Simulation summary

We ran r2SCAN+rVV10 with HSE06 band edges on Pt vacancy in PtN2S2 (C2/m) (remark: further charges may be stable) and found that its donor level (+/0) above E<sub>v</sub> is 0.85 eV, its donor level (+/0) below E<sub>c</sub> is 1.81 eV, its acceptor level (0/-) above E<sub>v</sub> is 1.98 eV, its acceptor level (0/-) below E<sub>c</sub> is 0.69 eV, its double acceptor level (-/2-) above E<sub>v</sub> is 2.41 eV and its double acceptor level (-/2-) below E<sub>c</sub> is 0.26 eV.

We ran r2SCAN with HSE06 band edges on Mg on Ga's site in Ag2GaBSe4 (I-4) and found that its acceptor level (0/-) above E<sub>v</sub> is 0.06 eV and its acceptor level (0/-) below E<sub>c</sub> is 1.87 eV.